Ta6GeSi in Pm-3, +0.5% biaxial strain in the (110) plane
functional: DFT (r2SCAN)
density of states within about 0.2 eV of the Fermi level: 0.973 states/eV per atom